Crystal	System	Functional	Remark	¹⁷O C_Q [MHz]
amorphous mixed oxide of indium, gallium and zinc in the atomic proportions 5:1:6	O atom (bonded to 1 In and 3 Zn; 3.95 Å from the defect) at an O vacancy with one H 2.1 Å away (charge -1; as H on metal; the missing O was bonded to 2 In and 2 Zn; the metals nearest to the vacant site are In at 1.4 Å, Zn at 2.2 Å, Zn at 2.6 Å, Zn at 2.7 Å and In at 2.7 Å)	LAK on r2SCAN geometries	such values missed their lab check; a learned potential made the glass; the structure isn't a minimum in HSE06; it may ionize in a larger cell; metals trap two of the electrons, and in HSE06 such forms are almost never as stable as charge +1	2.29